Formula & Space group & Case & Theory & Remark & Result \\
\hline
otherwise hydrogen-terminated Si(110) surface & - & reaction PH2* + H* → PH* + H2(g) (elimination from an adsorbed fragment; the group's H leaves with the other site's H) at two bonded surface atoms (Ge-PH2 and Ge-H), computational cell spanning 1.25 nm^2 & RPBE//r2SCAN+rVV10 & not checked against measurements; the path's product lies well above the lowest & reaction energy (to the separated products) 1.82 eV; reaction energy (to the adsorbed products, before desorption) 1.83 eV; desorption energy of the gaseous product -0.01 eV \\
In-Zn-O in the amorphous phase (In:Zn at. ratio 5:1) & - & In atom (bonded to 5 O; to 6 O without the defect; 3.20 Å from the defect) at interstitial H (charge -1; as a hydroxyl; nearest metals Zn at 2.4 Å, In at 2.6 Å, In at 2.9 Å, In at 3.0 Å and In at 3.0 Å) & LAK on r2SCAN geometries & such values missed their lab check, which had only other elements; a learned potential made the glass; the structure isn't a minimum in HSE06; it may ionize in a larger cell; metals trap two of the electrons, and in HSE06 such forms are almost never as stable as charge +1; includes a lasting rearrangement of the glass & quadrupole coupling C_Q of ¹¹⁵In 193 MHz \\
a single Sn adatom on Rh(100) & - & - & r2SCAN+rVV10 & the program warned about an electronic state & distance to the nearest Rh atom (at the easiest hop's saddle) 2.56 Å; height above the clean surface's outermost atom (at the easiest hop's saddle) 2.16 Å; Bader charge (at the easiest hop's saddle) 0.55 e; magnitude of its Hirshfeld spin moment (at the easiest hop's saddle) 0.00 μB \\
clean rutile GeO2(110) & - & ordered monolayer of the alcohol C8H18O (R-OH → RO* + H*, R = octyl, H* on a surface anion), Γ = 3.74 molecules nm⁻², 2/cell & r2SCAN+rVV10 on rev-vdW-DF2 geometries & this kind of calculation missed its lab check; sensitive to the slab's thickness; such changes were mostly too negative; protons moved, so the layer isn't quite the equation's product & change in work function on coating (the step in the vacuum level, with no band bending) -2.37 eV \\
C & Fd-3m & Ni on C's site, charge 0, spin 1, about C3v symmetry, nucleus: C with 4 C at 1.54 to 1.56 Å, 2.94 Å from the atom with the most spin, mean of 3 alike & DD-PBE0 on HSE06 geometries & - & isotropic ¹³C hyperfine coupling a 4.00 MHz; axial ¹³C hyperfine coupling b (A∥ = a + 2b) -0.50 MHz; net spin on the atom (in its Voronoi cell) 0.011 electrons \\
the reaction Ni(CO)4* → Ni(CO)3* + CO* on Si-terminated NiSi2(111) precovered with 15.6 Ni per nm² & - & 1.15 nm² cell & optB88-vdW//rev-vdW-DF2 & this method puts whole depositions too far uphill; an adsorbed state may be short-lived; it may split as it lands & reaction energy (each species adsorbed separately) -2.62 eV \\
an O dangling bond (backed by one Hf) near the interface of amorphous HfO2 on monolayer WSe2 & - & 1.3 Å into the amorphous HfO2 from interface 1, Fermi level at the VBM of monolayer WSe2, against H2 molecules & r2SCAN+rVV10 & one site in one model; includes a wider rearrangement of the stack; not checked against measurements & formation energy from the H-passivated site (charge +1) 2.98 eV \\
OSG (SiCOH) with one methyl group per three Si atoms (modeled as Si30C10O55H30) & - & reaction Si-O + H2S → Si-SH + H-O of one molecule with one Si-O bond, one scissile bond of 1.62 Å selected for a low-lying transition state, with 4 O around the target Si and 2 Si around the leaving O, whose other bond is at 122° to it & rev-vdW-DF2 on r2SCAN+rVV10 geometries & barely checked against measurements; the glass is a bond-switching model; probably about 0.2 eV too low, to judge by coupled cluster on molecules & transition-state energy (relative to the free gas and the empty glass) 1.11 eV; activation barrier (from the molecule's lowest state beside the bond) 1.58 eV \\
a-In–Ga–Zn–O with cation ratio In:Ga:Zn = 1:2:1 & - & O atom (bonded to 1 In, 1 Ga and 1 Zn; 2.28 Å from the defect) at an O vacancy with one H 3.9 Å away (charge -1; as H on metal; the missing O was bonded to 2 Ga and 1 Zn; the metals nearest to the vacant site are Ga at 1.3 Å, Ga at 2.1 Å, In at 2.1 Å, Ga at 3.3 Å and Ga at 3.4 Å) & LAK on r2SCAN geometries & such values missed their lab check; a learned potential made the glass; metals trap two of the electrons, and in HSE06 such forms are almost never as stable as charge +1 & quadrupole coupling C_Q of ¹⁷O 5.99 MHz \\
hexagonal GaN & - & interstitial lithium paired with scandium substituting for gallium, charge +1, atom: Sc with 4 N at 2.05 to 2.08 Å, part of the defect & PBEsol ΔSCF on r2SCAN geometries & such values missed their lab check, which had only other elements & core-level Sc 2p binding-energy shift (relative to Sc on Ga's site at charge 0) 0.43 eV \\
C-for-O substitution with H introduced near the bixbyite In2O3(001)/amorphous Al2O3 heterointerface & - & depth in a-Al2O3 = 0.4 Å, relative to interface 1 & TASK & one site in one model; one charge is only metastable; the passivant doesn't stay bonded at the defect; includes a wider rearrangement of the stack; an unsure charge correction; its depth differs with its charge; the same calculation in HSE06 missed its lab check & transition level above valence band of bixbyite In2O3 (+6/+5) -0.12 eV \\
a-In–Ga–Zn–O with cation ratio In:Ga:Zn = 2:1:1 & - & nearest metal to an H on metal at interstitial H (charge -1) & LAK on r2SCAN geometries & such values missed their lab check; a learned potential made the glass; some sites include a lasting rearrangement of the glass; most sites probably have a lower form & size of the quadrupole coupling C_Q of ⁷¹Ga (mean over 8 sites where that is Ga) 17.4 MHz; size of the quadrupole coupling C_Q of ⁷¹Ga (lowest of 8 sites where that is Ga) 2.8 MHz \\
a-In–Ga–Zn–O with cation ratio In:Ga:Zn = 3:1:1 & - & O atom (of a hydroxyl; neighbours In at 2.20 Å (which has 5 O), In at 2.22 Å (5 O), In at 2.40 Å (6 O); H at 1.003 Å; 1.0 Å from the defect) at interstitial H (charge +1; as a hydroxyl; nearest metals In at 2.6 Å, Ga at 2.7 Å, In at 2.7 Å, In at 2.8 Å and In at 2.8 Å), 1 eV broadening, energies calibrated against the measured ZnO peak & LAK with a full core hole on r2SCAN geometries & not checked against measurements; a learned potential made the glass & peak cross-section of the O K-edge absorption (1st of 4 peaks) 0.66 Mb; peak cross-section of the O K-edge absorption (2nd of 4 peaks) 0.58 Mb; peak cross-section of the O K-edge absorption (3rd of 4 peaks) 1.33 Mb; peak cross-section of the O K-edge absorption (4th of 4 peaks) 0.38 Mb \\
monoclinic HfO2 & - & indium substituting for hafnium paired with fluorine substituting for oxygen, charge -1, spin 1/2, on the O site with 3 Hf at a mean 2.08 Å, about C1 symmetry, nucleus: O with 2 Hf at 1.97 to 2.06 Å and 1 In at 2.16 Å, 2.16 Å from the atom with the most spin & PBEsol on HSE06 geometries & this charge is never the stable one & isotropic ¹⁷O hyperfine coupling a -72.5 MHz; axial ¹⁷O hyperfine coupling b (A∥ = a + 2b) -5.83 MHz; quadrupole coupling eQVzz/h of ¹⁷O -1.67 MHz; net spin on the atom (in its Voronoi cell) 0.051 electrons \\
Al4Sb3As & P-43m & platinum substituting for aluminum, ordered alloy & r2SCAN+rVV10 & this charge state isn't settled & distance from the Pt atom to its nearest neighbour, As (charge -1) 2.45 Å; displacement of the Pt atom from the lattice site (charge -1) 0.19 Å \\
β-Si3N4(0001) termination carrying 6.0 NH2 + 6.0 NH per nm² & - & Hf atom (in a molecule with no bond to the surface; bonded to 2 Cl and 10 C) of intact adsorbed HfCp2Cl2, surface coverage 0.67 nm⁻² & PBEsol ΔSCF on r2SCAN+rVV10 geometries & not checked against measurements; less sure for a transition metal in a compound & core-level Hf 4f7/2 binding-energy shift (relative to Hf bonded to 2 Cl and 10 C in gaseous HfCp2Cl2) -1.16 eV \\
unsupported (110) slab of rutile TiO2 (space group P42/mnm) containing 6 cation layers & - & p(2×1), clean surfaces, 1 substitutional Ca at Ti sites with 1 O vacancy per 38 Å² cell, dopants in the middle of the film & r2SCAN+rVV10 & not checked against measurements & solution energy (taking up rock-salt CaO and giving off rutile TiO2) 1.580 eV per Ca; magnitude of the change on doping in the vacuum-level step 0.37 eV \\
gas-phase dissociative electron attachment e⁻ + Mg(EtCp)F → Mg(EtCp) + F⁻ & - & - & CCSD(T)//ωB97X-D3(BJ) & not checked against measurements & thermochemical threshold energy at 0 K 2.79 eV \\
amorphous SiBCN with 8% H (modelled as Si28B24N54C8H10) & - & reaction Si-N + CH3OH → Si-OCH3 + H-N of one molecule with one Si-N bond, at one 1.78 Å bond picked as typical, with the attacked Si bonded to 4 N, and the leaving N to 3 Si at angles of 111° and 122° to the bond & transition-state theory on r2SCAN+rVV10 & not checked against measurements; the glass is a bond-switching model; other bonds change too; this glass's gap and easiest reactions may be those of defects; no tunnelling or back reaction & log10 of the rate constant in s⁻¹ (once the molecule is beside the bond, 400 °C) 7.2; log10 of the rate per bond in s⁻¹ (in equilibrium with the gas at 1 bar, 400 °C) -13.8; log10 of the rate constant in s⁻¹ (once the molecule is beside the bond, 900 °C) 9.8; log10 of the rate per bond in s⁻¹ (in equilibrium with the gas at 1 bar, 900 °C) -6.5 \\
a regular Si-N bond near the interface of nitrided SiO2 on the polar faces of 4H-SiC & - & 1.6 Å into the amorphous SiO2 from interface 1, the Si face, (0001), of 4H-SiC against nitrided SiO2, total charge 0, reaction: Si-N + HF → Si-F + H-N & DFT-HSE06 & one path at one site in one model; may include a change elsewhere in the stack; not checked against measurements & forward barrier 1.27 eV; reverse barrier 1.32 eV; reaction energy (final less initial state) -0.05 eV \\
clean Mo(110) & - & Si atom (bonded to 3 H and N, and to 2 Mo of the surface) of intact adsorbed SiH3(NEt2), surface coverage 0.89 nm⁻² & PBEsol ΔSCF on r2SCAN+rVV10 geometries & not checked against measurements; at best metastable, as a reacted form is lower & core-level Si 2p3/2 binding-energy shift (relative to Si bonded to 3 H and N in gaseous SiH3(NEt2), after adding the adsorbate-free surface's work function) -1.45 eV \\
the aqueous cleavage of the Si-O bond of Si(CH3)(OH)2-OSiH3 (a cluster model of a low-k organosilicate) by HF2⁻ & - & 1 further explicit water, etchant at 1 mol/L, associative path & LC-ωPBE-D3(BJ)/SMD//B3LYP-D4 & this method missed its lab check; with so few waters the separated reactants lie too high, so the etchant seems too reactive & Gibbs energy of the reactant complex relative to the separated reactants (25 °C) 11.6 kJ/mol; Gibbs energy of the first transition state relative to the separated reactants (Si-F forms, 25 °C) 61.5 kJ/mol; Gibbs energy of the intermediate relative to the separated reactants (adduct, 25 °C) 51.1 kJ/mol; Gibbs energy of the second transition state relative to the separated reactants (Si-O breaks and H transfer, 25 °C) 62.0 kJ/mol; Gibbs energy of the product complex relative to the separated reactants (25 °C) 13.7 kJ/mol \\
O vacancy near the o-HfO2(100)/a-Al2O3 interface & - & 0.1 Å deep in the a-Al2O3 layer measured from interface 2, bonded to 2 Al and 2 Hf & DFT-HSE06 & one site in one model & net spin moment (charge state -2) 0.00 μB; shortest distance across the vacancy, Al-Al (charge state -2) 2.76 Å \\
a shorted capacitor of tetragonal (P4mm) PbTiO3 (001) between Al(001) electrodes & - & 16 cation planes thick, ending in TiO2 below and PbO above, fcc Al strained to fit the film, abrupt single-domain model, polarized toward the top interface, planes counted from the interface that the polarization points away from & r2SCAN+rVV10 & not checked against measurements & out-of-plane polar cation-anion offset in cation plane 13 0.37 Å; out-of-plane polar cation-anion offset in cation plane 14 0.53 Å; out-of-plane polar cation-anion offset in cation plane 15 0.37 Å; out-of-plane polar cation-anion offset in cation plane 16 0.58 Å \\